We ran DFT (r2SCAN) on RbGdMo2O8 [P-3m1] and found that its closest Mo–O contact distance is 1.72 Å, its closest Gd–O contact distance is 2.28 Å and its closest Rb–O contact distance is 3.03 Å.
When ZnCo2La [Pmma] is calculated with DFT (r2SCAN), the distance between nearest cobalt atoms is 2.41 Å, the closest Co–Zn contact distance is 2.56 Å and the closest La–Co contact distance is 2.86 Å.
We ran r²SCAN+U on VP2O6 [C2/c] and found that its closest P–O contact distance is 1.48 Å and its closest V–O contact distance is 2.10 Å.
We ran DFT (r2SCAN) on NiCu2PSe4 [P1] and found that its closest P–Se contact distance is 2.28 Å, its closest Ni–Se contact distance is 2.29 Å and its closest Cu–Se contact distance is 2.37 Å.
When Er5Si3C [P6_3/mcm] is calculated with DFT (r2SCAN), the closest Er–C contact distance is 2.43 Å and the closest Er–Si contact distance is 2.97 Å.
When PdNiTe2 [P-1] is calculated with DFT (r2SCAN), the distance between nearest nickel atoms is 2.31 Å, the closest Ni–Te contact distance is 2.44 Å, the closest Ni–Pd contact distance is 2.66 Å and the closest Pd–Te contact distance is 2.68 Å.
We ran r²SCAN+U on AgMnPuO6 [P-31c] and found that its closest Mn–O contact distance is 1.91 Å, its closest Pu–O contact distance is 2.02 Å and its closest Ag–O contact distance is 2.37 Å.
We ran r²SCAN+U on Co3CuCa2Sr2O12 [Pm] and found that its closest Co–O contact distance is 1.78 Å, its closest Cu–O contact distance is 1.92 Å, its closest Ca–O contact distance is 2.35 Å and its closest Sr–O contact distance is 2.44 Å.